Simulation summary

| Compound | Space group | expt. | Functional | Heat of formation [eV/atom] |
|---|---|---|---|---|
| SnZr3N | Cmcm, #63 | - | DFT-r2SCAN | -1.14 |
| rock-salt tantalum monocarbide | - | formation enthalpy = -34 kcal/mol (cubic face-centered) | DFT-r2SCAN | -0.68 |
| AsTeSe | C2/m, #12 | - | r2SCAN+rVV10 | -0.01 |
| NiAs-type IrSb | - | - | DFT-r2SCAN | -0.23 |